Calculated properties

- amorphous In-Ga oxide (In:Ga = 3:1), O atom (bonded to 3 In; 2.76 Å from the defect) at an O vacancy holding one H (charge +1; as H on metal; the missing O was bonded to 3 In; nearest metals In at 2.0 Å, In at 2.1 Å, In at 2.2 Å, In at 3.7 Å and In at 3.7 Å): HSE06 on r2SCAN geometries (remark: such values missed their lab check; a learned potential made the glass) ¹⁷O C_Q 6.48 MHz